{"formula": "hexagonal Se₂Te₂TiW", "sg": "No. 187", "case": "substitutional P on the Se site (P_{Se}), dopant: P, 12.5%", "xc": "rev-vdW-DF2", "mean density of states in a window of roughly ±0.4 eV centred on EF [states/eV per atom]": 0.638}